{"formula": "Sc-Ni-In compound Sc₆Ni₂In", "sg": "Immm, no. 71", "xc": "PBEsol+DMFT at 600 K with a fixed double counting, paramagnetic", "PM-state E_gap (DMFT) [eV]": 0.0, "mass enhancement m*/m from DFT+DMFT": 1.02, "coefficient of the T-linear electronic heat capacity per formula unit in DMFT [mJ/(mol K²)]": 25.2, "largest instantaneous local magnetic moment along one axis from DMFT [Bohr magnetons]": 1.02, "maximum single-axis long-lived local moment of the paramagnetic phase from DMFT [Bohr magnetons]": 0.02}
{"formula": "Ti₂SbP", "sg": "P6₃/mmc, no. 194", "xc": "DFT-r2SCAN", "D_calc [g/cm³]": 5.72, "E_hull (compound itself excluded from the hull) [meV atom⁻¹]": -62, "cohesive energy [eV/atom]": 4.84, "D(E_F) [per eV per atom]": 0.35}
{"formula": "CrTe₃ (chromium telluride)", "sg": "P2₁/c, no. 14", "xc": "DFT-r2SCAN", "theoretical band gap [eV]": 0.61, "lab value": "CrTe3 (P21/c): band gap = 0.9 eV (monolayer, film, approximate, MBE-grown)"}
{"formula": "Zn₂ScSbO₆", "sg": "R3, no. 146", "xc": "DFT-r2SCAN", "shear modulus G [GPa]": 84, "Young's modulus E [GPa]": 219}
{"formula": "Th3CoSi2", "sg": "Pnma", "xc": "PBEsol+DMFT at 600 K with a fixed double counting", "magnetic-ion contribution to the states at the poorer edge of the DMFT gap (0 if there is no gap or a wide band sets it) [%]": 0.00}
{"formula": "orthorhombic Sb₂Se₃", "xc": "diffusion Monte Carlo on cohesion (with LDA's fixed nodes, against r²SCAN+rVV10)", "change in cohesive energy on going from DFT to diffusion QMC [eV/atom]": -0.21}
{"formula": "CdIn₄Sb₄S", "sg": "Cm, no. 8", "xc": "r²SCAN+rVV10", "bulk modulus K [GPa]": 47}
{"formula": "Ge₅Si₁₁(012) slab", "sg": "P1, no. 1", "xc": "DFT-r2SCAN", "remark": "may be polar", "surface energy σ [J/m^2]": 1.45}
{"formula": "FeSb₂O₆(211) slab", "sg": "P4₂/mnm, no. 136", "xc": "DFT-r2SCAN", "surface energy σ [J/m^2]": 1.02}
{"formula": "W-Fe compound WFe₂", "sg": "I4/mmm, no. 139", "xc": "DFT-r2SCAN", "largest atom-resolved magnetic moment [Bohr magnetons]": 2.41, "J_s [T]": 1.25, "magnitude of the spin polarisation P at the Fermi energy [%]": 24, "energetic preference for ferromagnetism over the lowest-lying alternative ordering [meV per magnetic atom]": 64}
{"formula": "Zr2CoCuSn2", "sg": "I-42d", "xc": "DFT-r2SCAN", "bulk modulus K [GPa]": 126}
{"formula": "Gd-Fe-Al compound GdFeAl₄", "sg": "Pmma, no. 51", "case": "(102) slab", "xc": "DFT-r2SCAN", "surface energy σ [J/m^2]": 1.50}